{"compound": "YBi(BO3)2", "space_group": "R-3", "method": "r²SCAN", "magnetic moment [μB per atom]": 0.00}